Computed values

Crystal; Case; Method; Remark; Harmonic vibrational frequency [cm-1]
hydroxylated α-cristobalite SiO2(101) (single silanols, 4.9 OH/nm²); "band of the Si-O stretch of O bonded to Si and Ta (mixed with the Ta-O stretch of O bonded to Si and Ta; one mode per cell) at the reacting site after the step Ta-O-H* + HfCl4 → Ta-O-HfCl3* + HCl (earlier: TaCl5 binds at O-H and loses Cl as HCl, then H2O replaces the grafted group's Cl with OH, releasing HCl (four times)), supercell cross-section 1.6 nm²"; GGA-PBEsol; "such values missed their lab check in r2SCAN+rVV10; the product may have lower forms"; 1015